Calculated properties

When a Si dangling bond (backed by two Si and one Ge) with added O near the interface of SiO2 on Si0.5Ge0.5(001) strained to Si (0.8 Å into the Si0.5Ge0.5 from interface 2) is calculated with HSE06 (remark: one site in one model; shallow levels aren't counted; a lower structure may be missing; the passivant also bonds to other atoms), the stable charge across the gap of Si0.5Ge0.5 is -1 e.